Calculations on Cr_Mo (site 3 of 4) in ordered MoS0.5Se1.5 [Pmm2, No. 25] (1 of 8 replaced) with r2SCAN+rVV10 yield an a-axis lattice constant of 3.259 Å, a b lattice parameter of 12.91 Å, a unit-cell edge length c of 5.645 Å, a ⟨dNN⟩ (dopant site, 6-fold coordination) of 2.411 Å and a ΔV/V (per-atom volumes) of -1.104 %.
Calculations on PbBiRu [Fdd2, No. 43] with r2SCAN meta-GGA yield a compression modulus of 80 GPa.
With r2SCAN meta-GGA, we obtain for Ga_Si (site 3 of 5) in Ge2Si5C [P3m1, No. 156] (Ga doping level: 5%) an electronic density of states near the Fermi level (within about 0.4 eV) of 0.093 states/eV per atom.
Calculations on ordered GaSb0.25P0.75 [P63mc, No. 186] with HSE06 hybrid DFT yield a calculated bandgap energy of 1.25 eV.
Calculations on Ga3Co4Ge [P4/mmm, No. 123] with DFT (PBEsol) yield an a-axis lattice constant of 2.842 Å, a unit-cell edge length c of 11.47 Å, a D_calc of 9.281 g/cm³, a ⟨dNN⟩ of 2.454 Å and a shortest interatomic distance of 2.444 Å.
With PBEsol+DMFT, we obtain for Mo2W4Ta3 [P-3m1, No. 164] a largest local d moment surviving at long times in the paramagnet of 0.000 Bohr magnetons, an instantaneous d-shell moment (maximum over sites) of 1.735 Bohr magnetons and a quasiparticle mass enhancement factor m*/mb of 1.018.
With PBEsol+D3(BJ), we obtain for a (11-20)-oriented PbBaF6 surface [R-3, No. 148] (7.4 Å slab) (remark: doubtful: it includes the strain energy of another functional's geometry) a surface energy γ of 0.42 J m-2.
With r2SCAN+D3(BJ)-ATM, we obtain for an isolated sheet of InSbS3 [C2/m, No. 12] (1-layer) a cleaving energy of 0.23 J m-2.
With DFT-LDA, we obtain for Al substituting for Zn in La2ZnN2 [I4/mmm] (1 in 5) an electronic density of states near the Fermi level (within about 0.4 eV) of 0.253 states/eV per atom.
Calculations on the (100) surface of W3Mo [I4/mmm] (6.7 Å film) with HSE06 hybrid DFT (remark: doubtful) yield an electronic density of states near the Fermi level (within about 0.2 eV) of 0.551 states/eV per atom.
With OFR2, we obtain for Ta_Hf (site 1 of 2) in ordered Hf0.75Zr0.25C [P4/mmm, No. 123] (1 of 12 replaced) (remark: doubtful: it includes the strain energy of another functional's geometry) a substitution energy of 0.48 eV.
With HSE06 hybrid DFT, we obtain for V_Ag[0] in Ag2AuCa4 [R-3m, No. 166] (supercell size: 28 atoms) an electronic density of states near the Fermi level (within about 0.4 eV) of 0.581 states/eV per atom.
Calculations on a neutral Se vacancy in Y5SiSe4 [I4/m] (30-atom cell, from the pure elements) with DFT (PBEsol) yield an E_form of 4.08 eV.
Calculations on a sheet of WMo2S6 [Cm] (1 layer) with rev-vdW-DF2 yield an electron affinity (EA) of 4.45 eV.
With r2SCAN meta-GGA, we obtain for AlAg [P3m1, No. 156] an a-axis lattice constant of 2.929 Å and a unit-cell edge length c of 13.35 Å.
Calculations on a (10-10)-oriented Al3FeTi2 surface [P63/mmc, No. 194] (4.4 Å slab) with PBEsol+SOC yield a workfunction of 3.89 eV.
With HSE06 hybrid DFT, we obtain for Hf2PtPb [P4/mmm] a calculated bandgap energy of 0.00 eV.
With TM, we obtain for AlInBAs3 [Pm, No. 6] an electronic density of states near the Fermi level (within about 0.4 eV) of 0.048 states/eV per atom.
With r2SCAN-L, we obtain for Zn3CuSc3Si2 [P-62m, No. 189] an electronic density of states near the Fermi level (within about 0.4 eV) of 0.312 states/eV per atom.
With HSE06 hybrid DFT, we obtain for Ag_Cd (site 3 of 8) in ordered CdS0.25Se0.75 [P3m1, No. 156] (1 of 24 replaced) (remark: doubtful) a total magnetization of the cell of 0.000 Bohr magnetons and a max. atomic spin moment ms of 0.000 Bohr magnetons.
With PET-OMAD-S (machine-learned potential), we obtain for a neutral Ti-on-Hf antisite in HfTiSi4 [F222] (36-atom cell, from the pure elements) an E_form of -0.28 eV.
With rev-vdW-DF2, we obtain for a (001) film of MgHf4N5 (about 9 Å thick ({100} on the underlying cubic axes), with Cd for the outermost Mg) a workfunction of 3.82 eV.
Calculations on ordered Cd0.5Hg0.5S [I-42d, No. 122] with PET-OMat-S (machine-learned potential) yield an atomic volume of 26.6 Å³ per atom.
With DFT (PBEsol), we obtain for beta-CaB2H8 [P42/m, No. 84] a calculated largest energy gap near the Fermi level of 4.899 eV and a calculated E_LUMO − E_HOMO of 4.899 eV.